Calculated properties

r2SCAN+rVV10 gives Al(110) (Fm-3m) on an Y2SiO5(10-1) (C2/c) substrate a shortest film–substrate distance of 1.85 angstrom and an interface dipole potential of 1.04 eV.